Within r2SCAN+rVV10, isolated Ni_ad on Cl:Si(100)-(2×1) (one Si–Cl bond per dimer atom) (remark: it lies within the top layers, so is no ordinary adatom) is found to have a shortest interatomic distance to Si at the equilibrium adsorption site (lowest in energy) of 2.20 angstrom, a Δz from the clean surface's topmost atom, at the most stable binding site of -2.33 angstrom, a Bader charge at the lowest-energy site of -0.58 e and a magnitude of the Hirshfeld atomic spin population N↑ − N↓ of the adatom at the minimum-energy site of 0.00 μ_B. a reaction intermediate of InCl3 + AlH3 → InHCl2 + AlH2Cl (ligand exchange, gas phase) (singlet state, old and new bonds both present) was studied in ωB97X-D3(BJ), where its Al–Cl separation for the bond created by the reaction equals 2.27 angstrom and its bond order (Mayer) of the Al–Cl bond formed on going from reactants to products equals 0.73. Within transition-state theory on optB88-vdW//r2SCAN+rVV10, the reaction O-H* + HfCl4 → O-HfCl3* + HCl at a full inhibitor layer of ethanethiol (bound by EtSH + OH* → C2H5S* + H2O; 3.3 per nm²), less one molecule per cell, on amorphous HfO2 with 6.7 OH per nm² (1.19 nm² cell, gas at 10 Pa) (remark: not checked against measurements; one patch of a glass that a learned potential made; with estimated vibrations) is found to have a log10 of the site-normalised net rate (s⁻¹) at 150 °C, parallel reactions not considered of -3.0, a log10 of the site-normalised net rate (s⁻¹) at 250 °C, parallel reactions not considered of 0.0 and a log10 of the site-normalised net rate (s⁻¹) at 350 °C, parallel reactions not considered of 2.1. The point defect Sr_Ti in rutile TiO2 was studied in DFT (r2SCAN), where its net atomic charge of Sr from Bader analysis, defect charge state 0 equals 1.57 e and its net atomic charge of Sr from Bader analysis, defect charge state -2 equals 1.58 e. F_i–O_N in GaN (charge 0, atom: F with 5 Ga at 1.89 to 2.42 Å, 1 O at 2.22 Å and 4 N at 2.38 to 2.45 Å, part of the defect) was studied in DFT (r2SCAN), where its net Bader charge on F in the ground state equals -0.83 e. The point defect Mn_Si in β-Si3N4 (charge -2, spin 5/2, about Cs symmetry, nucleus: Si with 4 N at 1.65 to 1.76 Å, 3.04 Å from the atom with the most spin, mean of 2 alike) was studied in PBEsol on HSE06 geometries, where its spin density integrated over the atom's Voronoi cell equals 0.020 electrons. P_Si–N_O in quartz (SiO2) (#154) (charge +1, spin 1/2, about C1 symmetry, nucleus: O with 2 Si at 1.60 to 1.62 Å, 2.69 Å from the atom with the most spin) was studied in r2SCAN on HSE06 geometries, where its ¹⁷O CQ equals -5.05 MHz and its spin density integrated over the atom's Voronoi cell equals 0.046 electrons. Within r2SCAN+rVV10, a surface Ni atom (bonded to 6 Al and 4 Ni, and to Sn of the adsorbate; 0.1 Å below the adsorbate-free surface's top heavy atom) beside intact adsorbed Sn(NMe2)4 on clean NiAl(110) (adsorbed at a surface density of 1.08 × 10¹⁴ per cm²) (remark: partly dissociated, with a bond stretched by over 18%) is found to have a smallest bonded Ni–Al distance of 2.42 angstrom, a distance from Ni to its farthest bonded Al neighbor of 2.58 angstrom, a shortest Ni-Ni bond distance of 2.75 angstrom, a Ni-Ni bond length (max) of 2.93 angstrom and a Ni–Sn bond length to the adsorbate of 2.48 angstrom.